At the r²SCAN+rVV10 level, the band of the N-H stretch of hydrogen-bonded NH2 bonded to Si (the lower in wavenumber of 2 such; one mode per cell) at the reacting site before the step N-H* + N-Hf(NH2)3* → (N)2Hf(NH2)2* + NH3 (earlier: HfCl4 binds at N-H and loses Cl as HCl, then NH3 replaces the grafted group's Cl with NH2, releasing HCl (three times)) on β-Si3N4(0001) with surface densities of 6.0 nm⁻² for NH2 and 6.0 nm⁻² for NH (1.5 nm² supercell) (remark: such values missed their lab check in r2SCAN+rVV10; rough for a hydrogen-bonded group) shows a ν_anh (Morse estimate) of 3013 cm^-1.
At the r²SCAN+rVV10 level, the band of the O-H stretch of weakly hydrogen-bonded OH bonded to Si (the lower in wavenumber of 2 such; one mode per cell) at the reacting site before the step O-H* + SiH2I2 → O-SiH2I* + HI on α-cristobalite SiO2(101) surface with 4.9 single silanol groups per nm² (1.6 nm² supercell) (remark: such values missed their lab check in r2SCAN+rVV10; rough for a hydrogen-bonded group) shows a ν_anh (Morse estimate) of 3500 cm^-1.